First-principles data

AlH2(N(CH3)2)* → AlH2* + N(CH3)2* on the Al-terminated Al3Ta(110) surface by r2SCAN+rVV10//rev-vdW-DF2 (remark: this method puts whole depositions too far uphill) => energy of reaction with all species adsorbed separately 0.64 eV
sinoite (Si2N2O), point defect Va_O, charge state +2 by r²SCAN (remark: the vacancy's electrons may be shared out unevenly) => average net Bader charge of 2 silicon atoms at a distance of 3.7 Å from the defect centre 3.13 e
Si(111) with each surface Si atom capped by one hydrogen atom, reaction Si-H* + AlCl3 → Si-AlCl2* + HCl (ligand exchange on a hydrogen-ended surface), A_cell = 1.15 nm² by transition-state theory on r2SCAN+rVV10 (remark: not checked against measurements) => log10(r/s⁻¹) per free site from the gas at 1 Torr and 100 °C -10.4, log10(r/s⁻¹) per free site from the gas at 1 Torr and 200 °C -7.8, log10(r/s⁻¹) per free site from the gas at 1 Torr and 300 °C -6.1, log10(r/s⁻¹) per free site from the gas at 1 Torr and 400 °C -4.8, log10 surface reaction rate constant (s⁻¹, from the adsorbed state, 100 °C) -7.2, log10 surface reaction rate constant (s⁻¹, from the adsorbed state, 200 °C) -3.0
GeSi3 [P-4m2, no. 115], Si-site vanadium, ordered alloy, Wyckoff position 2g with 2 Si and 2 Ge neighbors at an average distance of 2.38 Å, chemical potentials of the pure elements by r2SCAN with HSE06 band edges (remark: not checked against measurements) => formation energy with the Fermi level at midgap 2.18 eV, preferred defect charge q with the electron chemical potential at mid-gap -1 e
aniline adsorbed on α-cristobalite SiO2(101) with 4.9 single silanols per nm², coverage 0.61 per nm², intact by r2SCAN+rVV10 => deformation energy of the surface 0.17 eV, deformation energy of the adsorbate 0.02 eV, interaction energy (E_int) of the distorted fragments, adsorbate and surface -1.04 eV, nonlocal correlation contribution to the adsorption energy (dispersion) -0.29 eV
aqueous-phase attack of the HF2⁻ ion that cleaves the Si–N bond of Si(NH2)2(OH)-N(SiH3)2 (a cluster representing silicon nitride), extra explicit waters: 3, etchant: 1 M, mechanism: associative by ωB97M-V/SMD//B3LYP-D4 (remark: this method missed its lab check; probably overstates the barrier, as another protonated group would leave first; ωB97M-V's Si-N barriers are far below those from measured etch rates) => contribution of the gas-phase electronic energy to Δ‡G at T = 25 °C 41.7 kJ/mol, ΔΔG‡_solv (continuum model, 25 °C) 33.2 kJ/mol, zero-point energy contribution to the Gibbs free energy of activation at 25 °C -14.3 kJ/mol, thermal enthalpy term ΔH‡_therm of the Gibbs energy of activation at 25 °C 0.1 kJ/mol, -TΔS term in the Gibbs free energy barrier at 25 °C 0.7 kJ/mol
amorphous 2:1:1 indium-gallium-zinc oxide, In atom (neighbours O at 2.04, 2.13, 2.22, 2.25 and 2.34 Å; nearest metal Zn at 3.11 Å; 4.52 Å from the defect) at an O vacancy (charge +1; the missing O was bonded to 2 In and 2 Zn; nearest metals Zn at 1.8 Å, Zn at 1.9 Å, In at 2.0 Å, In at 2.4 Å and Ga at 3.7 Å) by HSE06 on r2SCAN geometries (remark: a learned potential made the glass; it may ionize in a larger cell; this form is never the stable one in HSE06) => site-projected s spin magnetisation (PAW sphere) 0.012 electrons, p-orbital spin population in the atom's PAW sphere 0.005 electrons, spin-up minus spin-down d occupation in the atom's PAW sphere 0.001 electrons
tetragonal (P42/nmc) HfO2 with Ce on 9.38% of the cation sites, stress-free, one quasi-random Hf29Ce3O64 cell by HSE (remark: not checked against measurements) => one third of the trace of the optical dielectric tensor 4.59
the reaction Al(N(CH3)2)3I* → Al(N(CH3)2)2I* + N(CH3)2* on Al-terminated θ-CuAl2(001) by RPBE//rev-vdW-DF2 (remark: DFT didn't follow the whole path) => reaction barrier measured from the adsorbed reactant 0.52 eV
InP (F-43m) at a substitutional Si doping level of 7.3×10²⁰ cm⁻³ (P-site dopant fraction x = 3.7%), neutral dopant repeated periodically, cell clamped at the dopant-free r2SCAN+rVV10 lattice, SO coupling ignored by r²SCAN (remark: not checked against measurements) => free-hole density normalized to the dopant density (p/N_dop) 1
Ge, point defect Y_Ge, at the measured lattice, charge +1, atom: Ge with 3 Ge at 2.40 to 2.63 Å and 1 Y at 2.69 Å, 2.6 Å from the defect by r²SCAN => ground-state q_Bader(Ge) -0.31 e, change in Ge Bader charge relative to the perfect crystal -0.31 e
single O atom inserted into amorphous Ti35Si22N43, mean of the supercells, without zero-point correction by RPBE on rescaled r2SCAN geometries (remark: not checked against measurements; a site's energy may be too low, if the glass itself settled; a most stable site has a host atom moved to another place, and a lower one may have been missed; for H in metallic glasses such barriers are mostly above the measured ones; a learned potential made the glass) => diffusion activation energy ED 2.01 eV
arsenic-doped 4H-SiC (P6_3mc) with [As_Si] = 7.6×10²⁰ cm⁻³ (1.56% of that sublattice), neutral dopant in a periodic supercell, quasi-cubic site with 4 C neighbors, undoped r2SCAN lattice parameters, 3m site symmetry, without SOC by TASK on r2SCAN geometries (remark: not checked against measurements; another form is close in energy, and other methods may prefer it) => ΔEC on doping, lowest sublevel of the split edge -0.113 eV, spectral weight carried by the lowest level arising from the conduction-band-edge splitting 27 %, conduction band edge shift ΔEc on doping (second-lowest split level) -0.049 eV, unfolding weight of the second CBM sublevel in order of increasing energy 65 %
NiAl [Pm-3m, no. 221], under (110)[1-11] shear, all other stress components relaxed by RPBE (remark: the same calculation in r2SCAN missed its lab check) => theoretical shear strength at the first true-stress peak 8.10 GPa
Ru(PF3)4* on O-precovered Ru(0001), 7.5 O nm⁻², slab cell with a surface area of 1.59 nm² by rev-vdW-DF2 (remark: this method missed its lab check on clean surfaces; an adsorbed state may be short-lived) => ΔE_form (ref. Ru(s), HF(g), PH3(g), H2(g)) -8.24 eV, shift in adsorption energy vs. the clean surface (positive if weaker) 1.21 eV
melt-quenched amorphous InGaZnO4 (quench rate 3 K/ps), H atom (neighbours Zn at 1.64 Å (which has 3 O), In at 2.17 Å (5 O); nearest O at 2.58 and 2.75 Å) at an O vacancy holding one H (charge 0; as H on metal; the missing O was bonded to 2 In, 1 Ga and 1 Zn; nearest metals Zn at 1.9 Å, Ga at 1.9 Å, In at 2.0 Å, In at 2.4 Å and Zn at 3.2 Å) by HSE06 on r2SCAN geometries (remark: a learned potential made the glass; it may ionize in a larger cell; this form is never the stable one in HSE06) => site-projected s spin magnetisation (PAW sphere) 0.047 electrons
clean Cu(111), reaction Ru(EtCp)2 → Ru(EtCp)* + EtCp* (Ru(EtCp)2 = bis(ethylcyclopentadienyl)ruthenium) at a full inhibitor layer of 1-octanethiol (bound by OctSH → C8H17S* + ½ H2; 6.1 per nm²), less one molecule per cell,, in-plane cell area 1.48 nm² by rev-vdW-DF2//r2SCAN+rVV10 (remark: not checked against measurements; from a constrained structure, not a true saddle; the inhibitors move aside, over an unknown barrier) => transition-state energy relative to the separated reactants 5.88 eV, reaction barrier from the adsorbed state 6.46 eV, TS energy on the inhibited surface relative to that on the uninhibited surface, each at its best site 5.78 eV
electron-impact fragmentation of WH2Cl2 gas into the cation WH2Cl⁺ and the atomic anion Cl⁻ by PBE0-D3(BJ)//ωB97X-D3(BJ) (remark: not checked against measurements) => thermodynamic threshold energy at 0 K 9.35 eV
the product complex of the gas-phase reaction HfCpCl3 + Si(NH2)4 → Hf(NH2)CpCl2 + SiCl(NH2)3, singlet; second reactant: a molecular model of an amino group; surface modeled: silicon nitride by PBE0-D3(BJ)//ωB97X-D3(BJ) (remark: not checked against measurements) => ΔH(298 K) relative to separated reactants -95.2 kJ/mol
As2Se3 [C2/m, no. 12], point defect Al_As, 4i Wyckoff site, 6 Se neighbours, mean distance 2.68 Å by r2SCAN+rVV10 with HSE06 band edges (remark: a further charge may be stable; this method missed its lab check) => single stable charge state of the dopant 0.00 e
Al in place of Zr at the 180° domain wall on (010) in polar orthorhombic (Pca21) ZrO2, with the tetragonal pattern reversed and the polar layers in register, which is locally Pbca, charge -1, defect at (0, 0, 0) of the non-polar parent's cell, one defect per 54 Å² of wall by r2SCAN+rVV10 => shortest bond length of Al at its most favorable position at the domain wall 1.84 Å, Al Bader charge at the energetically favored wall site 2.59 e, shortest aluminum bond in the energetically preferred domain 1.90 Å, Bader atomic charge of Al in the domain where it is most stable 2.60 e
isolated neutral B–Na diatomic system, energetically most favorable electronic state identified by scalar-relativistic r2SCAN => gap from the lowest to the next electron configuration found with the atoms 0.25 Å apart 0.95 eV, gap from the lowest to the next electron configuration found with the atoms 0.4 Å apart 0.98 eV, gap from the lowest to the next electron configuration found with the atoms 0.45 Å apart 0.81 eV, gap from the lowest to the next electron configuration found with the atoms 0.5 Å apart 0.60 eV, gap from the lowest to the next electron configuration found with the atoms 0.6 Å apart 0.04 eV, gap from the lowest to the next electron configuration found with the atoms 0.7 Å apart 0.61 eV
gaseous MoEtCl3, name: trichloro(ethyl)molybdenum by ωB97M-V without VV10//ωB97X-D3(BJ) (remark: not checked against measurements) => electronic contribution to the mean static polarizability 16.8 Å³
the gas-phase dissociative ionization e⁻ + InCl2(OPh) → InCl(OPh) + Cl⁺ + 2 e⁻ by r2SCAN-D4//ωB97X-D3(BJ) (remark: not checked against measurements) => thermodynamic threshold energy at 0 K 16.57 eV